formula; space group; case; method; V/N [Å³ per atom]
ordered GaTe0.5Se0.5; R3m; biaxially strained by -1.5% in the (0001) plane; HSE06+D3; 28
CuBC4N4; P-43m; -; optB88-vdW; 16